{"compound": "amorphous Al71Si18B11 oxide", "method": "r2SCAN with HSE06's shift", "remark": "a learned potential made the glass", "theoretical Eg (Tauc) [eV]": 5.99, "refractive index (633 nm)": 1.608}
{"compound": "In-Ge-W-O glass (cation ratio In:Ge:W = 56:29:15)", "method": "r2SCAN with HSE06's shift", "remark": "a learned potential made the glass", "theoretical Eg (Tauc) [eV]": 3.56, "refractive index (633 nm)": 2.009}